the aqueous cleavage of the Si-H bond of Si(SiH3)3-H (a cluster model of silicon) by OH⁻ with N(CH3)4⁺, 3 further explicit waters, etchant at 1 mol/L, its parts already together, associative path; ωB97M-V/C-PCM//B3LYP-D4 (remark: this method missed its lab check; in ωB97M-V/SMD it lies below a neighboring minimum, so is no barrier from that side); Gibbs energy of the second transition state relative to the separated reactants (Si-H breaks, 25 °C) 63.2 kJ/mol
aqueous cleavage of the Si-N bond of SiF3-NHSiH3 (a cluster model of silicon nitride) by water (helped by acetic acid), 3 added explicit waters, c(etchant) = 1 mol/L, along the associative path; r2SCAN-D4/SMD//B3LYP-D4 (remark: this method missed its lab check; in ωB97M-V/SMD it lies below a neighboring minimum, so is no barrier from that side); Gibbs energy of the second transition state relative to the separated reactants (H transfer, 25 °C) -2.0 kJ/mol
water attack on cluster-modeled InP (In(OH)2(H2O)-PH2) with In-P bond rupture in aqueous solution, 1 further explicit water, in pure water, hydrolysis; LC-ωPBE-D3(BJ)/SMD//B3LYP-D4 (remark: this method missed its lab check; in ωB97M-V/SMD it lies below a neighboring minimum, so is no barrier from that side; includes the metal's uptake of water; the metal may hold too few waters); Gibbs energy of the second transition state relative to the separated reactants (In-P breaks, 25 °C) 45.3 kJ/mol
the aqueous cleavage of the Ge-N bond of Ge(OH)3-NH2 (a cluster model of the oxidised surface of a nitride of Ge) by acid hydrolysis with H3O⁺, 3 further explicit waters, etchant at 1 mol/L, associative path; PBE0-D3(BJ)/SMD//B3LYP-D4 (remark: this method missed its lab check; in ωB97M-V/SMD it lies below a neighboring minimum, so is no barrier from that side); Gibbs energy of the second transition state relative to the separated reactants (H transfer, 25 °C) -15.7 kJ/mol
aqueous cleavage of the B-O bond of [B(OH)F2-OSiH3]⁻ (a cluster model of borosilicate glass) by HF with H3O⁺, 3 further explicit waters, etchant at 1 mol/L, its parts already together, dissociative path; PBE0-D3(BJ)/SMD//B3LYP-D4 (remark: this method missed its lab check; no saddle was found, so a constrained structure stands in for it); Gibbs energy of the second transition state relative to the separated reactants (B-F forms and H transfer, 25 °C) 33.6 kJ/mol
Ga-As bond breaking by OH⁻(aq) in GaAs modeled as a Ga(OH)2(H2O)-AsH2 cluster, no further explicit waters, etchant at 1 mol/L, hydrolysis; ωB97M-V/C-PCM//B3LYP-D4 (remark: this method missed its lab check; in ωB97M-V/SMD it lies below a neighboring minimum, so is no barrier from that side; includes the metal's uptake of water; the metal may hold too few waters; with so few waters the separated reactants lie too high, so the etchant seems too reactive); Gibbs energy of the second transition state relative to the separated reactants (H transfer, 25 °C) -61.3 kJ/mol
Ga-P bond breaking by OH⁻(aq) in GaP modeled as a Ga(OH)2(H2O)-PH2 cluster, extra explicit H2O: 3, etchant: 1 mol/L, reaction type: hydrolysis; ωB97M-V/SMD//B3LYP-D4 (remark: this method missed its lab check; in ωB97M-V/SMD it lies below a neighboring minimum, so is no barrier from that side; includes the metal's uptake of water; the metal may hold too few waters); Gibbs energy of the second transition state relative to the separated reactants (H transfer, 25 °C) 17.7 kJ/mol
Si–H oxidation in SiH(SiH3)2–H (Si model cluster) by HO2⁻(aq), microsolvated by 3 additional H2O, c(etchant) = 1 mol/L, oxidation in multiple steps; ωB97M-V/C-PCM//B3LYP-D4 (remark: this method missed its lab check; probably too high, as this functional overestimates saddles with a long O-O bond); Gibbs energy of the second transition state relative to the separated reactants (H-O forms, Si-H breaks, O-O breaks and H transfer, 25 °C) 78.6 kJ/mol